Computed values

tetragonal SnIn2ZnP4 in I-42m, point defect V_P, in the growth environment that most promotes this defect by r2SCAN with HSE06 band edges -> formation energy (EF = Eg/2) 1.78 eV
rock-salt rubidium fluoride in Fm-3m, (110) surface plane, outermost layer half a layer of RbF, subsurface RbF, from the bulk band edges by HSE -> conduction band minimum below the vacuum level -0.37 eV
monoclinic Nb2Mg3O8 in C2/m, (110) surface plane, outermost layer half a layer of Mg, subsurface O, O, Mg and Nb, from the bulk band edges by r²SCAN -> ionization potential 6.26 eV
tetragonal Pd2CeAs2 in I4/mmm, (101) surface plane, outermost layer As, subsurface Pd by r²SCAN -> work function 4.73 eV
gallium nitride, F_N-P_N pair by r²SCAN -> (0/+2) thermodynamic transition level above the valence band edge 1.69 eV
rhombohedral CuSr2O2Br in R-3m, point defect La_Sr, in the growth environment that most promotes this defect by r2SCAN with HSE06 band edges -> ΔEf(q = +1) with the Fermi energy at the VBM -1.02 eV
Cu2GaAlS4 in I-4, (102) surface, ending in Cu2GaAlS4 over Cu2GaAlS4, from the bulk band edges by r²SCAN -> ionization potential 5.46 eV
Heusler VCo2Si, (111) surface plane, outermost layer V, subsurface Co by r²SCAN -> work function 4.15 eV
triclinic C2H7CeO8S in P-1 by r2SCAN+rVV10 -> interlayer distance in the bulk crystal 8.02 angstrom, closest atomic contact between neighboring layers 1.73 angstrom
CrB-type YCo in Cmcm, (010) surface, ending in Y over Co by r²SCAN -> surface energy γ 0.79 J/m^2
orthorhombic VLa3O6 in Cmc2_1 by r2SCAN+U -> calculated smallest valence-to-conduction band separation at the same k-point 1.38 eV
olivine-type Mg2SiS4, point defect Ni_Mg, 4a site at x = 0, y = 0, z = 0, growth conditions giving the lowest defect formation energy by r2SCAN with HSE06 band edges -> formation energy (EF = Eg/2) 0.15 eV
triclinic Sb16Se21S3 in P-1, (001) surface plane, outermost layer 4 Se, subsurface 4 Sb, from the bulk band edges by r2SCAN+rVV10 -> conduction band minimum below the vacuum level 4.16 eV
monoclinic Ag5YSr2S6 in C2/m, point defect V_S, Wyckoff 4i, at 0.16 0 0.11 in direct coordinates by r2SCAN with HSE06 band edges -> unpaired electron count at charge +2 0.00, unpaired electron count at charge 0 0.00, unpaired electron count at charge -1 1
Ba3SrTa2O9 in P-3m1, (01-12) surface, ending in half a plane of O over Ta, from the bulk band edges by HSE -> conduction band minimum below the vacuum level 1.22 eV
orthorhombic dysprosium chloride in Cmcm, (010) surface plane, outermost layer Cl, subsurface 2 Cl by r2SCAN+rVV10 -> surface energy γ 0.14 J/m^2